Calculated properties

monoclinic HfO2 (P21/c), vacancy on Hf's site, charge -4 / DFT-HSE06 (remark: a lower structure may have been missed; this charge state may not be the stable one) / d(vacancy–O) for the closest O: 2.13 Å / radial distance r from the vacancy to the 2nd nearest of its neighbouring O atoms: 2.17 Å / distance of the 3rd through 4th nearest oxygen atoms from the vacant lattice site: 2.33 Å / distance of the 5th through 6th closest oxygen atoms from the vacancy center: 2.42 Å / vacancy–O distance (7th nearest O atom): 2.47 Å
monoclinic ZrO2 (P21/c), vacancy on O's site, threefold O site, charge +2 / DFT-HSE06 (remark: a lower structure may have been missed; this charge state may not be the stable one) / d(vacancy–O) for the closest O: 2.17 Å / d(vac–Zr) for the 2 Zr atoms closest to the vacancy: 2.29 Å / radial distance r from the vacancy centre (3rd nearest Zr atom): 2.33 Å / radial distance r from the vacancy to the 2nd nearest of its neighbouring O atoms: 2.40 Å / radial distance r from the vacancy centre (3rd nearest O atom): 2.47 Å